r2SCAN+rVV10 run on HfZrTa2Se8 (Cm, #8), W dopant on a Ta site (site 2 of 2), substituted fraction x = 1/4 finished: mean density of states in a window of roughly ±0.4 eV centred on E_F = 0.339 states/eV per atom
GGA-PBEsol run on TiNbCo2Si2 (Cm, #8) finished: mean density of states in a window of roughly ±0.4 eV centred on E_F = 0.617 states/eV per atom, ΔH_mix relative to NbCoSi (R-3m) and TiCoSi (R-3m) = -5.147 meV/atom
vdW-DF3-opt1 run on Sc4PdNi2Cu (R-3m, #166), Zn dopant on a Pd site, substituted fraction x = 1/4 finished: mean density of states in a window of roughly ±0.4 eV centred on E_F = 0.735 states/eV per atom
SCAN+rVV10 run on Pt3Si (C2/m, #12), Bi dopant on a Si site, substituted fraction x = 1/8 finished: mean density of states in a window of roughly ±0.4 eV centred on E_F = 0.356 states/eV per atom